r2SCAN+rVV10 predicts that rocksalt-structured GaN with substitutional Sc at a cation fraction of 41.7% (zero stress, one Ga28Sc20N48 special quasirandom structure (SQS)) has an average QTAIM atomic charge of Ga of 1.69 e, an average QTAIM atomic charge of Sc of 1.92 e and an average QTAIM atomic charge of N of -1.78 e.